{"compound": "ZrHfNiSi3", "space_group": "Amm2", "method": "hybrid DFT (HSE06)", "N(E) within ~0.2 eV of EF [states/eV per atom]": 0.406}
{"compound": "Ta2VMoGa2", "space_group": "P-4m2", "method": "DFT (r2SCAN)", "N(E) within ~0.2 eV of EF [states/eV per atom]": 0.354}
{"compound": "orthorhombic MgCuAl", "space_group": "Cmcm, no. 63", "method": "LDA (VWN)", "N(E) within ~0.2 eV of EF [states/eV per atom]": 0.285}
{"compound": "tetragonal Y2CuZnBi2O2", "space_group": "P-4m2, no. 115", "method": "hybrid DFT (HSE06)", "N(E) within ~0.2 eV of EF [states/eV per atom]": 0.116}
{"compound": "tetragonal Cu2NiPt", "space_group": "P4/mmm, no. 123", "method": "LDA (VWN)", "remark": "doubtful: the average over energy may be far from the value at the Fermi level itself, and can even change the other way", "N(E) within ~0.2 eV of EF [states/eV per atom]": 1.256}
{"compound": "hexagonal CaPd2Ga3", "space_group": "P6/mmm, no. 191", "method": "BEEF-vdW", "N(E) within ~0.2 eV of EF [states/eV per atom]": 0.492}
{"compound": "hexagonal Rh", "space_group": "P63/mmc, no. 194", "system": "biaxially strained by -2% in the (0001) plane", "method": "hybrid DFT (HSE06)", "N(E) within ~0.2 eV of EF [states/eV per atom]": 1.067}
{"compound": "cubic Pt7Te", "space_group": "Fm-3m, no. 225", "method": "DFT (PBEsol)", "N(E) within ~0.2 eV of EF [states/eV per atom]": 1.373, "modulus of rigidity (Hill average) [GPa]": 31.36, "Young's modulus E in the Hill approximation [GPa]": 90.24, "stiffness matrix element C11 [GPa]": 277.5, "stiffness matrix element C12 [GPa]": 229.5, "stiffness matrix element C44 [GPa]": 37.51}
{"compound": "rutile VO2", "space_group": "P42/mnm", "method": "WC", "N(E) within ~0.2 eV of EF [states/eV per atom]": 0.514, "spin polarization ratio near the Fermi energy [%]": 89.74, "max. atomic spin moment ms [μB]": 0.895}
{"compound": "tetragonal PdAuCu", "space_group": "I4mm, no. 107", "method": "hybrid DFT (HSE06)", "N(E) within ~0.2 eV of EF [states/eV per atom]": 0.220, "⟨vF⟩ [10⁵ m/s]": 11.37}
{"compound": "monoclinic PdTeSe4", "space_group": "C2/m, no. 12", "method": "r²SCAN+rVV10", "N(E) within ~0.2 eV of EF [states/eV per atom]": 0.253, "modulus of rigidity (Hill average) [GPa]": 13.97, "Young's modulus E in the Hill approximation [GPa]": 37.12, "ν_VRH": 0.329}
{"compound": "tetragonal Ir2CuZn", "space_group": "P4mm, no. 99", "system": "ε_[100] = -1.5%, uniaxial", "method": "vdW-DF2", "N(E) within ~0.2 eV of EF [states/eV per atom]": 0.842, "⟨vF⟩ [10⁵ m/s]": 3.230, "E(ε) − E(0) [meV atom⁻¹]": 1.986, "uniaxial stress (tension positive) [GPa]": -2.995}
{"compound": "monoclinic Os2S5", "space_group": "C2/m, no. 12", "method": "optB86b-vdW", "remark": "doubtful", "N(E) within ~0.2 eV of EF [states/eV per atom]": 0.384}
{"compound": "trigonal Nb2W2VC5", "space_group": "P3m1, no. 156", "method": "hybrid DFT (HSE06)", "N(E) within ~0.2 eV of EF [states/eV per atom]": 0.452}
{"compound": "tetragonal Zr2Zn2Ag2InAl", "space_group": "P-4m2, no. 115", "method": "HSE12s+SOC", "N(E) within ~0.2 eV of EF [states/eV per atom]": 0.280}
{"compound": "tetragonal Sr2AuAg", "space_group": "P4/mmm, no. 123", "method": "DFT (PBEsol)", "N(E) within ~0.2 eV of EF [states/eV per atom]": 0.695, "⟨vF⟩ [10⁵ m/s]": 5.369, "modulus of rigidity (Hill average) [GPa]": 19.24, "Young's modulus E in the Hill approximation [GPa]": 49.61, "stiffness matrix element C11 [GPa]": 63.46, "stiffness matrix element C12 [GPa]": 27.69}
{"compound": "rhombohedral LaNi2Mg", "space_group": "R-3m, no. 166", "system": "lattice fixed to that of LaNi2In", "method": "HSE12s+SOC", "N(E) within ~0.2 eV of EF [states/eV per atom]": 0.477, "⟨vF⟩ [10⁵ m/s]": 4.849}
{"compound": "rhombohedral Ca2LaC2", "space_group": "R-3m, no. 166", "method": "rVV10", "N(E) within ~0.2 eV of EF [states/eV per atom]": 1.586}
{"compound": "tetragonal AgZn3", "space_group": "I4/mmm, no. 139", "system": "lattice fixed to that of PdZn3", "method": "HSE03+SOC", "N(E) within ~0.2 eV of EF [states/eV per atom]": 0.231}
{"compound": "hexagonal ScTiRh", "space_group": "P-62m, no. 189", "method": "DFT-LDA", "N(E) within ~0.2 eV of EF [states/eV per atom]": 1.246}
{"compound": "trigonal Zr3S2Se4", "space_group": "P3m1, no. 156", "system": "lattice fixed to that of Ti3S2Se4", "method": "r²SCAN+D3(BJ)", "N(E) within ~0.2 eV of EF [states/eV per atom]": 0.116}
{"compound": "tetragonal ZrHf2CuN", "space_group": "P4/mmm, no. 123", "method": "DFT (r2SCAN)", "N(E) within ~0.2 eV of EF [states/eV per atom]": 0.411}
{"compound": "tetragonal ZrZnSn2", "space_group": "P4/mmm, no. 123", "method": "OFR2", "N(E) within ~0.2 eV of EF [states/eV per atom]": 0.531, "⟨vF⟩ [10⁵ m/s]": 6.793}
{"compound": "hexagonal PtPd5", "space_group": "P-6m2, no. 187", "system": "lattice fixed to that of PtAg5", "method": "DFT-LDA", "N(E) within ~0.2 eV of EF [states/eV per atom]": 2.549}